DFT results

| compound | space group | theory | result |
|---|---|---|---|
| CaBeTe2 | I-42d, no. 122 | HSE06 | calculated minimum vertical gap between the valence and conduction bands 2.49 eV; calculated band gap including spin-orbit coupling 2.38 eV |
| hexagonal YGaO3 | P63cm, no. 185 | r2SCANh | calculated minimum vertical gap between the valence and conduction bands 4.58 eV; crystallographic density Dx 5.62 g/cm^3; energy above the lowest-energy combination of other phases 41 meV/atom |